First-principles data

GGA-PBEsol predicts that Al/W-codoped HfO2 in the antipolar Pbca phase, 12.5 cation% Al and 6.25 cation% W (zero external stress, random alloy modelled by one Hf26Al4W2O64 SQS) (remark: not checked against measurements) has an energy relative to the polar orthorhombic Pca2_1 phase of 16.9 meV per formula unit.
PBEsol on HSE06 geometries gives a substitutional mercury impurity in Ge (at the measured lattice, charge -1, spin 1/2, about Cs symmetry, nucleus: Ge with 3 Ge at 2.42 to 2.44 Å and 1 Hg at 2.59 Å, with the most spin) (remark: probably depends on the cell's size; sensitive to the k-mesh; the isotropic part lacks core polarization) an a_iso(⁷³Ge) of -24.9 MHz and a ⁷³Ge anisotropic hf coupling A_aniso (A∥ = A_iso + 2A_aniso) of -7.24 MHz.
rev-vdW-DF2 predicts that the band of the Si-O stretch of OH bonded to Hf and Si (one mode per cell) at the reacting site after the step Hf-O-H* + SiMe3(NMe2) → Hf-O-SiMe3* + HNMe2 (earlier: HfCl4 binds at O-H and loses Cl as HCl, then H2O replaces the grafted group's Cl with OH, releasing HCl (three times)) on α-cristobalite SiO2(101) slab bearing 4.9 single silanols (≡Si-OH) per square nanometer of surface (1.6 nm² supercell) (remark: not checked against measurements; another conformer than in r2SCAN+rVV10; the product may have lower forms) has a surface-normal component of the infrared intensity per cell of 51 km/mol.
r²SCAN ΔSCF on HSE06 geometries predicts that a Hf atom (bonded to 6 O at 1.95 to 2.48 Å; 0.8 Å into the amorphous SiO2 from the SiO2/HfO2 interface nearest the channel's lower face) in a stack of HfO2/SiO2 on strained Si0.5Ge0.5(001) with the in-plane lattice constant of Si (remark: atoms' shifts narrowly missed their lab check; one small model of the interface; the alloy is an ordered stand-in; a final state kept from drawing electrons into an empty level; the frozen core made Hf's shifts 21% too large in test molecules; includes this model's interface dipole) has a Hf 4f XPS peak shift towards higher binding energy from the average position inside the amorphous HfO2 of 0.46 eV.
rev-vdW-DF2 gives the band of the antisymmetric Hf-O stretch of O bonded to four Hf (mixed with the Hf-O stretch of OH bonded to two Hf; one mode per cell) at the reacting site after the step O-HfCl3* + H2O → O-HfCl2(OH)* + HCl (earlier: HfCl4 binds at O-H and loses Cl as HCl) on hydroxylated (-111) face of monoclinic-phase HfO2 with singly coordinated OH at 2.3 nm⁻² and bridging OH at 2.3 nm⁻² (1.3 nm² supercell) (remark: such values missed their lab check in r2SCAN+rVV10; the product may have lower forms; less sure, as it couples to atoms that were held) a harmonic vibrational wavenumber ν̃ of 504 cm⁻¹.
rev-vdW-DF2 gives the cleavage of CF2CCHC(CF2)OH* into CF2CCHC(CF2)O* and H* on the Al/Cu-terminated (101) surface of θ-phase CuAl2 a d(O–H) at the transition state for the bond being cleaved of 1.36 angstrom, an imaginary frequency of the transition state (magnitude, rigid slab) of 1072 cm⁻¹, a q_ads(TS), net Bader charge of -1.94 e and a zero-point energy correction to the forward activation energy of -0.20 eV.
HSE06 on r²SCAN geometries predicts that an O atom (bonded to 1 In, 2 Ga and 1 Zn; 3.70 Å from the defect) at an O vacancy (charge +2; the missing O was bonded to 2 Ga and 1 Zn; nearest metals Ga at 2.5 Å, Zn at 2.7 Å, Ga at 2.7 Å, Ga at 2.9 Å and Ga at 3.1 Å) in amorphous In-Ga-Zn oxide (In:Ga:Zn = 1:2:1) (remark: such values missed their lab check; a learned potential made the glass) has a ¹⁷O QCC (C_Q) of 1.51 MHz.
RPBE on rescaled PBEsol geometries gives a free-standing (100) slab, 1.73 nm thick, of Ni [Fm-3m, #225] (thickness of 10 atomic planes) (remark: a lower magnetic state may have been missed) a highest atom-resolved magnetic moment of 0.74 Bohr magnetons, a minimum local magnetic moment (negative if antiparallel to the largest) of 0.64 Bohr magnetons and a net total of the atom-resolved magnetic moments (10-atom cell) of 6.74 Bohr magnetons.